Calculated properties

compound & space group & functional & ε_d of occupied Ag states [eV] \\
\hline
AgSnTe2 & I41/amd & DFT (r2SCAN) & -4.11 \\
silver indium ditelluride & I-42d, no. 122 & DFT (r2SCAN) & -3.78 \\